compound & space group & case & method & remark & result \\
\hline
MgAgLa$_{4}$HgSn & Pmmm, No. 47 & - & r2SCAN & - & average DOS within approximately ±0.4 eV of the Fermi level 0.907 states/eV per atom; maximum phonon frequency at Γ (simulation cell) 195.6 cm^-1 \\
SbAs2Se6 & C2/c & Sn substituting for As, 1 in 8 & HSE06 & - & average DOS within approximately ±0.4 eV of the Fermi level 0.189 states/eV per atom \\
La$_{3}$Pt$_{7}$Ag$_{2}$ & C2/m, No. 12 & - & SG4 & - & average DOS within approximately ±0.4 eV of the Fermi level 0.574 states/eV per atom \\
Sc$_{8}$Te & P$\bar{6}$2m, No. 189 & neutral Vac$_{Sc}$ (11-fold site), supercell size: 27 atoms & r2SCAN+D3(BJ)-ATM+SOC & - & average DOS within approximately ±0.4 eV of the Fermi level 1.127 states/eV per atom \\
TaSi$_{2}$ & P3$_{2}$12, No. 153 & Y$_{Ta}$, site fraction 1/9 & HSEsol+SOC & - & average DOS within approximately ±0.4 eV of the Fermi level 0.213 states/eV per atom \\
AuAg & P$\bar{3}$m1, No. 164 & - & r2SCAN+rVV10 & doubtful & average DOS within approximately ±0.4 eV of the Fermi level 0.323 states/eV per atom \\
InBi & P4/nmm, No. 129 & - & mBEEF & doubtful: it relaxed to a cell whose proportions differ from the given one's by over 8% & average DOS within approximately ±0.4 eV of the Fermi level 0.289 states/eV per atom \\
TiNbGaAl & Pmmm, No. 47 & Zn$_{Al}$, site fraction 1/8 & HSE06 & - & average DOS within approximately ±0.4 eV of the Fermi level 0.423 states/eV per atom \\
B2 NiMn & - & Cu$_{Mn}$, site fraction 1/16 & r2SCAN & - & average DOS within approximately ±0.4 eV of the Fermi level 0.436 states/eV per atom; electron spin polarization in an energy window around E$_{F}$ -28.03 %; net spin magnetisation per cell 71.6 μB; largest atomic spin magnetic moment 3.826 μB \\
Zr2O & P312 & neutral O vacancy (site 3 of 5), 36-atom cell & r2SCAN & - & average DOS within approximately ±0.4 eV of the Fermi level 0.447 states/eV per atom \\
V5S8 & C2/m & Fe substituting for V (site 1 of 3), 1 in 10 & PBEsol & - & average DOS within approximately ±0.4 eV of the Fermi level 0.665 states/eV per atom; electron spin polarization in an energy window around E$_{F}$ 9.90 %; net spin magnetisation per cell 1.525 μB; largest atomic spin magnetic moment 1.274 μB \\
Ca$_{4}$Ti$_{4}$O$_{11}$ & Pm, No. 6 & neutral Li$_{i}$, supercell size: 38 atoms & r2SCAN & - & average DOS within approximately ±0.4 eV of the Fermi level 0.236 states/eV per atom; electron spin polarization in an energy window around E$_{F}$ 23.11 %; net spin magnetisation per cell 0.912 μB; largest atomic spin magnetic moment 0.170 μB \\
Pd$_{4}$Se & Fdd2, No. 43 & - & r2SCAN & - & average DOS within approximately ±0.4 eV of the Fermi level 0.633 states/eV per atom \\
Nb2Si3C5 & P3m1 & - & vdW-DF-C09 & - & average DOS within approximately ±0.4 eV of the Fermi level 0.348 states/eV per atom \\
TiNbZnSn & Pmmm, No. 47 & - & HSE06 & - & average DOS within approximately ±0.4 eV of the Fermi level 0.375 states/eV per atom \\
TiNbCSn & P$\bar{3}$m1, No. 164 & - & HSE12s & - & average DOS within approximately ±0.4 eV of the Fermi level 0.399 states/eV per atom \\